Computed values

A neutral Sr vacancy in Sr2HfSnO6 (space group C2/m) (30-atom cell, from the pure elements) was studied in r2SCAN+D3(BJ)-ATM (remark: doubtful: it includes the strain energy of another functional's geometry), where its formation energy equals 10.15 eV.

Within DFT (PBEsol), a neutral interstitial N atom (Nᵢ) in hcp palladium (pure-element reservoirs, 36-atom supercell) is found to have a formation energy of 0.77 eV.

Neutral Zr on the Ti site (Zr(Ti)) in trigonal HfZrTiN₃ (space group No. 156) (pure-element reservoirs, 24-atom supercell) was studied in PET-OMAD-S (machine-learned potential), where its formation energy equals 0.06 eV.

Within DFT (PBE), the neutral Ba vacancy (V(Ba)) in orthorhombic barium zirconium oxide (space group No. 65) ((110) biaxial strain ε = +0.8%, 30-atom cell, relative to the pure elements) is found to have a formation energy of 8.30 eV.

Within DFT (PBE), the neutral Ga vacancy (V(Ga)) in cubic Ga₄As₃N (space group No. 215) (pure-element reservoirs, 32-atom supercell) is found to have a formation energy of 2.27 eV.

Within r2SCAN meta-GGA, the neutral Al vacancy (V(Al)) (5-fold site) in rhombohedral aluminum(III) oxide (space group No. 160) (O-rich case, periodic cell with 35 atoms) is found to have a formation energy of 3.91 eV.

Within DFT (PBE), the neutral As vacancy (V(As)) (next to 6 Ag and 3 Ca) in trigonal CaAgAs (space group No. 157) (pure-element reservoirs, 27-atom supercell) is found to have a formation energy of 2.10 eV.

A neutral interstitial N atom (Nᵢ) in tetragonal Zr₂Al (space group No. 140) (Al-rich case, periodic cell with 24 atoms) was studied in r2SCAN+SOC (remark: doubtful: it includes the strain energy of another functional's geometry), where its formation energy equals -3.10 eV.

Within DFT (PBE), neutral S on the Se site (S(Se)) (next to 2 Hf and 1 Zr) in monoclinic HfZrS₂Se₂ (space group No. 6) (pure-element reservoirs, 24-atom supercell) (remark: doubtful: it includes the strain energy of another functional's geometry) is found to have a formation energy of -0.40 eV.

Within DFT (PBEsol), neutral N on the C site (N(C)) in rhombohedral TiHfCN (space group No. 166) (pure-element reservoirs, 32-atom supercell) is found to have a formation energy of -2.05 eV.

A neutral In vacancy in YScIn2N4 (space group Pmmm) (32-atom cell, from the pure elements) was studied in DFT (PBEsol), where its formation energy equals 4.03 eV.

Within MACE-MPA-0 (machine-learned potential), a neutral Al vacancy in Sc3AlN4 (space group R-3m) (32-atom cell, from the pure elements) is found to have a formation energy of 6.97 eV.

The neutral O vacancy (V(O)) (next to 1 O, 1 Pb and 2 Ru) in orthorhombic PbRu₃O₈ (space group No. 65) (pure-element reservoirs, 24-atom supercell) was studied in optB86b-vdW (remark: doubtful: it includes the strain energy of another functional's geometry), where its formation energy equals 2.47 eV.

Within MACE-MPA-0 (machine-learned potential), neutral Sb on the Te site (Sb(Te)) (site 1 of 4) in triclinic SnGeSb₄Te₈ (space group No. 2) (pure-element reservoirs, 28-atom supercell) is found to have a formation energy of -0.09 eV.

The neutral Sr vacancy (V(Sr)) (next to 6 Te) in hexagonal Sr₃SeTe₂ (space group No. 187) (pure-element reservoirs, 24-atom supercell) was studied in DFT (PBEsol) (remark: doubtful), where its formation energy equals 5.51 eV.

Within DFT (PBEsol), a neutral Si-on-Ge antisite in GeSiO4 (space group I41md) (48-atom cell, from the pure elements) is found to have a formation energy of -3.08 eV.

A neutral O interstitial in HfNbC2 (space group R-3m) (28-atom cell, from the pure elements) was studied in MACE-MPA-0 (machine-learned potential), where its formation energy equals 1.15 eV.

A neutral Hf vacancy (14-fold site) in Hf2Mn (space group Fd-3m) (24-atom cell, Hf-rich) was studied in r2SCAN meta-GGA (remark: doubtful: it includes the strain energy of another functional's geometry), where its formation energy equals 1.64 eV.

Within MACE-MPA-0 (machine-learned potential), neutral Ga on the B site (Ga(B)) (site 2 of 2) in trigonal AlGaB₂P₄ (space group No. 156) (pure-element reservoirs, 32-atom supercell) is found to have a formation energy of -0.39 eV.

Within r2SCAN meta-GGA, a neutral I interstitial (Iᵢ) in tetragonal thallium monoiodide (space group No. 139) (32-atom supercell at +1% equibiaxial strain parallel to (001), I-rich growth conditions) (remark: doubtful: it includes the strain energy of another functional's geometry) is found to have a formation energy of 1.03 eV.

Within PET-OMat-S (machine-learned potential), the neutral Sn vacancy (V(Sn)) in cubic cesium hexabromostannate(IV) (pure-element reservoirs, 36-atom supercell) is found to have a formation energy of 6.40 eV.

Within DFT (PBEsol), neutral Au on the In site (Au(In)) (site 1 of 3) in rhombohedral Au₂In₃Sn (space group No. 160) (pure-element reservoirs, 24-atom supercell) is found to have a formation energy of 0.31 eV.

The neutral Pd vacancy (V(Pd)) in orthorhombic PdSeS (space group No. 29) (pure-element reservoirs, 24-atom supercell) was studied in SCAN (remark: doubtful: it includes the strain energy of another functional's geometry), where its formation energy equals 1.61 eV.

Within PBE+D3(BJ), a neutral Se vacancy (site 1 of 2) in γ-GaSe (space group R3m) (under -1.5% of biaxial strain in the (0001) plane, 28-atom cell, Se-rich) is found to have a formation energy of 2.48 eV.

Within MACE-MPA-0 (machine-learned potential), the neutral Mg vacancy (V(Mg)) (site 3 of 3) in tetragonal Mg₆CdZnO₈ (space group No. 123) (pure-element reservoirs, 32-atom supercell) is found to have a formation energy of 5.54 eV.

The neutral Se vacancy (V(Se)) (site 4 of 4) in hexagonal WMo₃Se₈ (space group No. 187) (pure-element reservoirs, 48-atom supercell) was studied in PBE+D3(BJ), where its formation energy equals 3.17 eV.

Within optB88-vdW, a neutral S interstitial (Sᵢ) in trigonal ZrSnS₃Se (space group No. 156) (pure-element reservoirs, 24-atom supercell) (remark: doubtful: it includes the strain energy of another functional's geometry) is found to have a formation energy of 1.05 eV.

Within PET-OMat-S (machine-learned potential), a neutral Pd interstitial (Pdᵢ) in cubic PdCd₃ (space group No. 221) (Pd-rich case, periodic cell with 32 atoms) is found to have a formation energy of 1.20 eV.

A neutral Mg interstitial in Mg3Sb2 (space group P-3m1) (under -1.5% of biaxial strain in the (0001) plane, 45-atom cell, Mg-rich) was studied in DFT (PBEsol), where its formation energy equals 1.13 eV.

A neutral Si-on-Ge antisite (site 3 of 3) in Ge3Si5 (space group R3m) (32-atom cell, Si-rich) was studied in DFT (PBEsol) (remark: doubtful: it includes the strain energy of another functional's geometry), where its formation energy equals 0.09 eV.

A neutral Cu-on-S antisite (site 1 of 3) in Cu3PS4 (space group Pmn21) (32-atom cell, from the pure elements) was studied in TPSS (remark: doubtful: it includes the strain energy of another functional's geometry), where its formation energy equals 2.97 eV.

A neutral Ga vacancy (site 2 of 6) in Ga6AlAs7 (space group Cm) (42-atom cell, from the pure elements) was studied in revPBE (remark: doubtful: it includes the strain energy of another functional's geometry), where its formation energy equals 2.49 eV.